First-principles data

With r²SCAN+D3(BJ)-ATM, we obtain for a zinc-for-magnesium substitution ($\mathrm{Zn_{Mg}}$) in GaCu$_{2}$Y$_{3}$Mg$_{3}$ [P-62m, no. 189] (1 in 9) a DOS near E$_{F}$ (about ±0.4 eV) of 0.612 states/eV per atom.